Simulation summary

## Pb₄CdSTe₄ in No. 166, (112̄0) face, thickness t = 8.8 Å
LDA results
ionization potential: 4.90 eV

## ordered PbS₀.₇₅Se₀.₂₅ in No. 11, (010) face, thickness t = 8.4 Å
HSE results
ionization potential: 4.99 eV

## cadmium germanium nitride in No. 122, (110) face, thickness t = 3.5 Å
vdW-DF-C09 results
ionization potential: 5.31 eV

## AuSnSbTe3 in P21/m, (010) surface, 8.6 Å film
vdW-DF2 results
ionization potential: 4.78 eV

## Sr₂MgS₃ in No. 164, (101̄0) face, thickness t = 7.0 Å
r²SCAN results
ionization potential: 4.91 eV

## Ca₂HfO₄ in No. 55, (100) face, thickness t = 8.5 Å
mTASK results
ionization potential: 5.36 eV

## zirconium germanate in No. 14, (010) face, thickness t = 4.7 Å
GGA-PBEsol results
ionization potential: 7.53 eV

## cesium hexafluoroaurate in No. 166, (112̄0) face, thickness t = 4.0 Å
GGA-PBEsol results
ionization potential: 8.52 eV

## In₃GaSe₃S in No. 26, 2D sheet, 2L
HISS results
remark: doubtful
ionization potential: 6.59 eV

## Cs₃Cl₂Br in No. 164, (101̄0) face, thickness t = 12.8 Å
SCAN results
ionization potential: 5.35 eV

## Cs₃H₂F in No. 139, (100) face, thickness t = 4.3 Å
HLE17 results
ionization potential: 4.18 eV

## BaSrTe2 in P4/mmm, (110) surface, 10.2 Å film
MS0 results
ionization potential: 4.48 eV

## SnGeSSe₃ in No. 11, 2D sheet, 1 ML
HSE12s results
ionization potential: 6.43 eV

## scandium sesquisulfide in No. 70, (100) face, thickness t = 3.7 Å
GGA-PBEsol results
ionization potential: 5.93 eV

## CdO in P63/mmc, (0001) surface, 11.8 Å film
TASK results
ionization potential: 4.87 eV

## Li2SeI6 in R-3, sheet, 3 layers
rVV10 results
ionization potential: 6.35 eV

## Pb2Sn4S3Se3 in P2/m, (110) surface, 3.6 Å film
HSEsol results
ionization potential: 4.97 eV

## Cs₂SnCl₃Br in No. 107, (100) face, thickness t = 8.2 Å
HISS+SOC results
ionization potential: 5.40 eV

## AuRhO₂ in No. 194, (101̄0) face, thickness t = 8.0 Å
HISS+SOC results
remark: doubtful
ionization potential: 5.42 eV

## gallium(III) arsenide in No. 136, (100) face, thickness t = 10.4 Å
HSEsol results
ionization potential: 5.52 eV
observed: GaAs (F-43m): ionisation energy 5.4 eV (single crystal, (100) face, 298 K, photoemission yield spectroscopy)

## silver antimony sulfide in No. 13, (001) face, thickness t = 16.2 Å
HSEsol results
ionization potential: 5.42 eV

## BSe in Fmm2, sheet, 2 layers
revTPSS results
remark: doubtful: the result may owe much to the strain of another method's geometry
ionization potential: 5.42 eV

## Y₂CS in No. 194, (112̄0) face, thickness t = 5.5 Å
r2SCAN+rVV10 results
ionization potential: 3.37 eV

## MoSTe in No. 44, 2D sheet, 2L
HSE results
ionization potential: 5.35 eV